Computed values

## InAlSb2 in Cm, (100)-plane biaxial strain: +1%
GGA-PBE results
distance from In to its farthest first-shell neighbor: 3.882 Å
out-of-plane strain ε_⊥ for the (100) orientation: -0.926 %

## HfWO5 in Pm
GGA-PBE results
cell volume per atom: 14.0 Å^3/atom